First-principles data

According to GGA-PBE, hexagonal AlNbHfC in P-6m2 (P-6m2 order with 33% unlike pairs) has a density of states within about 0.4 eV of the Fermi level of 0.324 states/eV per atom.